* a shorted capacitor of wurtzite Ga0.67Sc0.33N (0001) between Si-ended CoSi2(111) electrodes, 8 cation planes thick, ordered alloy with zigzag chains of the rarer cation, fluorite-type CoSi2 strained to fit the film, abrupt single-domain model: HSE06 band edges on the r2SCAN+rVV10 line-up (remark: this method missed its lab check) E_C − E_F at the interface that the polarisation points away from 1.19 eV, electron barrier height for polarization directed toward the interface 1.86 eV, depth of the valence-band maximum below the electrode Fermi level (P away from the interface) 3.13 eV, hole injection barrier at the electrode to which the polarization points 2.47 eV
* gaseous HSO2, name: hydridodioxosulfur: binary-encounter-Bethe (BEB) theory on G0W0 levels//ωB97X-D3(BJ) (remark: not checked against measurements) total ionization cross section at an incident electron energy of 100 eV 6.24 Å², total ionization cross section at an incident electron energy of 200 eV 5.28 Å², total ionization cross section at an incident electron energy of 500 eV 3.26 Å², total ionization cross section at an incident electron energy of 1000 eV 2.01 Å²
* Bi adatom on Os(0001): transition-state theory on r2SCAN+rVV10 (remark: this method missed its lab check on barriers) per-path rate constant for hopping in the lowest-barrier direction at 25 °C 2e+09 s⁻¹, per-path rate constant for hopping in the lowest-barrier direction at 100 °C 7.1e+09 s⁻¹, per-path rate constant for hopping in the lowest-barrier direction at 250 °C 3.1e+10 s⁻¹
* 4H-SiC (P63mc), C on Si's site next to Mg on Si's site, 4H polytype, charge 0, spin 1, on the hexagonal site of Si and the quasi-cubic site of Si, about C1 symmetry, nucleus: Si with 4 C at 1.82 to 1.89 Å, 1.86 Å from the atom with the most spin: PBEsol on HSE06 geometries (remark: the ground state is unsure; the isotropic part lacks core polarization) ²⁹Si Fermi contact term 15.7 MHz, anisotropic ²⁹Si hyperfine constant b (A∥ = a + 2b) 0.17 MHz
* amorphous InGaZnO4 slab, bare before 6.0 HBr per nm² were added, recoil ejection of Br from the surface, 4.982 eV Br recoil perpendicular to and away from the surface, outermost site, 1 Br–Zn surface bond, cell area 1.16 nm², 0 K, one run: r2SCAN molecular dynamics (remark: a learned potential made the glass) max. Br restoring force 2.01 eV/Å, Br height change z − z_0 at the peak restoring force 0.78 Å, off-normal flight angle at the point of Br escape 22 deg, tangential kinetic energy of the bromine atom as it breaks free of the surface 0.12 eV, E_k(slab) when the Br gets clear of the surface 0.49 eV, largest slab-atom displacement at the moment the ejected Br comes clear 0.52 Å
* m-ZrO2, Ir atom occupying a Zr lattice site, charge +2, spin 3/2, about C1 symmetry, nucleus: O with 1 Ir at 1.94 Å and 3 Zr at 2.29 to 2.67 Å, 1.94 Å from the atom with the most spin: PBEsol on HSE06 geometries isotropic ¹⁷O hyperfine constant A_iso -3.13 MHz, anisotropic part b of the ¹⁷O hyperfine interaction (A∥ = a_iso + 2b) 6.37 MHz, nuclear quadrupole coupling constant of ¹⁷O -3.90 MHz, spin-up minus spin-down electron count in the atom's Voronoi cell 0.247 electrons
* diamond-cubic Ge (Fd-3m), C–vacancy pair, energetically preferred configuration in each charge state: HSE06 (remark: the spin is unsure) lowest principal elastic dipole moment at charge -1 and E_F = E_v (positive sign: defect expands the lattice) -19.1 eV, intermediate principal value of the elastic dipole tensor (positive = expansive) for charge state -1, Fermi level at the VBM -19.1 eV, largest principal value of the elastic dipole tensor in charge state -1 with the Fermi level at the VBM (positive for lattice expansion) -4.4 eV
* interstitial H in amorphous In-Ga-Zn oxide (In:Ga:Zn = 2:2:1), 168-atom sample no. 7: HSE06 (remark: a learned potential made the glass; the activation energy is too high, to judge by measurements) long-range migration barrier from the lowest-energy site, charge state +1 1.12 eV
* hexagonal La2O3 (P-3m1), Ge atom occupying a La lattice site paired with a Si atom occupying a La lattice site, charge -1, spin 1/2, about C1 symmetry, nucleus: Si with 4 O at 1.62 to 1.68 Å and 1 La at 3.22 Å, part of the defect, 4.25 Å from the atom with the most spin: HSE06 (remark: this charge is never the stable one; the isotropic part lacks core polarization) ²⁹Si Fermi contact term -5.59 MHz, anisotropic ²⁹Si hyperfine constant b (A∥ = a + 2b) -0.31 MHz
* Br-terminated Si(100)-(2×1) (one Br per dimer atom), etch step (*Si)2SiBr2 + HF(g) → (*Si)SiBr2F + *SiH (HF breaking the Si-Si back bond; once the site has reacted with 1 Br2), cell area 1.18 nm²: transition-state theory on HSE06-D3(BJ)//r2SCAN+rVV10 (remark: r2SCAN+rVV10 missed its lab check on barriers; includes the strain of a crowded layer; one ligand starts as a bridge to another atom) log₁₀ of the barrier-crossing rate (s⁻¹ per free site) from the gas phase at 25 °C and 1 Torr -25.5, log₁₀ of the barrier-crossing rate (s⁻¹ per free site) from the gas phase at 250 °C and 1 Torr -13.5, log₁₀ of the barrier-crossing rate (s⁻¹ per free site) from the gas phase at 600 °C and 1 Torr -7.1, common logarithm of the rate coefficient in s⁻¹ for crossing the barrier from the adsorbed state at 25 °C -19.2, common logarithm of the rate coefficient in s⁻¹ for crossing the barrier from the adsorbed state at 250 °C -6.3
* amorphous InGaZnO_x (In/Ga/Zn molar ratio 1/4/1), O atom (bonded to 1 In and 2 Ga at 1.86 to 2.13 Å), pristine structure from quench run 5: HSE06 on r2SCAN geometries (remark: such values missed their lab check; a learned potential made the glass) ¹⁷O C_Q 5.56 MHz
* gas-phase protonolysis TS for InCl3 + CH3C(O)OH → In(CH3C(O)O)Cl2 + HCl, on the singlet surface: ωB97X-D3(BJ) magnitude of the imaginary vibrational frequency 142 cm⁻¹, sum of Hirshfeld atomic charges Σq over the fragment from reactant 1 0.10 e
* Ni3Si (Pm-3m), Pt in solid solution, chemical potentials bounded by the elemental phases or spontaneous vacancy formation, competing compounds not considered: PBEsol on r2SCAN geometries (remark: not checked against measurements) Ni-rich equilibrium activation enthalpy of interstitial diffusion, with its most stable site as the zero of energy 4.98 eV, Si-rich equilibrium activation enthalpy of interstitial diffusion, with its most stable site as the zero of energy 5.68 eV
* bare Cu(111), band of the Mo-C stretch of C bonded to Mo and O (one mode per cell) at the reacting site after the step Mo(CO)6 → Mo(CO)5* + CO*, 0.9 nm² cell: PBEsol (remark: the product may have lower forms) avg. bond length (stretching bonds) 2.030 Å
* In on Ni's site in amorphous Ni60Nb40, mean over sites: PBEsol on r2SCAN geometries (remark: the same calculation in r2SCAN missed its lab check; a learned potential made the glass; only 1 site gave a value; sites were chosen for an easy hop of the host's atom) vacancy-hop activation energy relative to Ni self-diffusion (migration barrier difference minus binding energy) -0.36 eV
* freestanding Hf0.5Zr0.5O2 membrane with (101) faces and 6 cation layers, derived from the tetragonal P42/nmc polymorph, indexed on a 3.6 × 3.6 × 5.2 Å cell, Hf and Zr in alternate planes, bare, 1 Ca for Hf and 1 O vacancy per 45 Å² cell, dopants in the second cation layer: PBEsol on r2SCAN+rVV10 geometries (remark: the same calculation in r2SCAN+rVV10 missed its lab check; the doped film is only metastable; the doped film is only metastable with the dopants in the middle; includes a rearrangement of a face with the dopants in the middle) segregation energy of Ca from the film's middle, negative if favorable -0.823 eV per Ca
* TiN(001)/m-HfO2(010)/TiN(001) (+3.7 O/nm²), O atom (bonded to 1 Ti at 1.87 Å and 2 Hf at 2.07 to 2.27 Å; 2.0 Å from the defect's centre; 2.1 Å into the monoclinic HfO2(010) from the electrode's outer plane) at a Ti vacancy (in the electrode's outer plane) in a stack: r2SCAN (remark: one small model of the interface; includes a wider rearrangement of the stack; atoms move off their sites) ground-state net Bader charge on the oxygen atom -1.32 e, increase in electron population on the core-hole atom from states within about 1 eV of the Fermi energy 0.00
* the product complex of the gas-phase ligand exchange Ti(CH3)Cl3 + Al(N(CH3)2)3 → Ti(N(CH3)2)Cl3 + Al(N(CH3)2)2(CH3), singlet: ωB97X-D3(BJ) entropy difference ΔS vs. free reactants (298 K, 1 bar) -188.6 J/(mol K), titanium–nitrogen interatomic distance for the additional bond joining the reactants 2.06 Å, Mayer bond order for the additional inter-reactant Ti-N bond 0.68, chlorine–aluminum interatomic distance for the additional bond joining the reactants 2.23 Å, Mayer bond order for the additional inter-reactant Cl-Al bond 0.70, sum of Hirshfeld atomic charges Σq over the fragment from reactant 1 -0.29 e
* aqueous cleavage of the Si-Si bond of Si(OH)-Si at a corner of a ten-atom cage cut from silicon and capped with H, as on a (111) face (a cluster model of silicon) by water (helped by NH3), with 3 extra water molecules treated explicitly, 1 mol L⁻¹ etchant, direct pathway involving no adduct: r2SCAN-D4/SMD//B3LYP-D4 (remark: this method missed its lab check; the change with temperature is unreliable) log10 of the pseudo-first-order Eyring rate constant per bond in s⁻¹ at 80 °C and 1 mol/L etchant 3.7
* SiO2 (amorphous, surface OH: 4.1 nm⁻²), band of the antisymmetric Hf-Cl stretch of Cl bonded to Hf (one mode per cell) at the reacting site after the step O-H* + HfCl4 → O-HfCl3* + HCl, 1.5 nm² surface cell: PBEsol (remark: not checked against measurements; one small patch, and a learned potential made the glass; the product may have lower forms; less sure, as it couples to atoms that were held) infrared intensity per cell for polarization perpendicular to the surface 2.7 km/mol
* amorphous indium zinc oxide with an atomic In:Zn ratio of 1:5, metal with a share of the trapped electrons at interstitial H (charge -1; with two electrons trapped on metals): r2SCAN ΔSCF (remark: not checked against measurements; a learned potential made the glass; most sites may ionize in a larger cell; some sites include a lasting rearrangement of the glass; most sites are probably less stable than at charge +1) site-to-site variation (1σ) in the Zn 2p core-level shift across the 30 sites where the atom in question is Zn 0.28 eV
* HfO2 (Pca21), Y on Hf's site next to Zr on Hf's site, charge 0, spin 1/2, about C1 symmetry, nucleus: Hf with 7 O at 2.08 to 2.21 Å, 2.13 Å from the atom with the most spin: HSE06 (remark: the electron may be partly the host's own; the isotropic part lacks core polarization) ¹⁷⁷Hf HFC principal value A_ii (lowest in magnitude) -15.8 MHz, hafnium-177 hyperfine interaction tensor eigenvalue with the middle absolute value -16.1 MHz, ¹⁷⁷Hf principal hyperfine coupling constant (largest in magnitude) -17.6 MHz
* clean Al(111) surface, band of the bend of CH bonded to two C and Ru (mixed with the bend of CH bonded to two C; the 2nd highest in wavenumber of 6 such; one mode per cell) at the reacting site after the step RuCp2 → Ru(C5H5)* + C5H5*, 1.1 nm² surface cell: PBEsol (remark: such values missed their lab check in r2SCAN+rVV10; the product may have lower forms) harmonic normal-mode frequency 1221 cm⁻¹
* hydroxylated α-Al2O3(0001) slab bearing 15.3 bridging OH per square nanometer of surface, band of the O-H stretch of hydrogen-bonded OH bonded to two Al (the higher in wavenumber of 2 such; 2 modes per cell) at the reacting site after the step O-H* + MoOCl4 → O-MoOCl3* + HCl, 1.4 nm² surface cell: PBEsol (remark: the product may have lower forms) avg. bond length (stretching bonds) 0.979 Å